atomic Br adsorbed on bare Ir(111), coverage 0.98 per nm²
functional: rev-vdW-DF2
minimum Br-Ir distance between adsorbate Br and surface Ir: 2.61 Å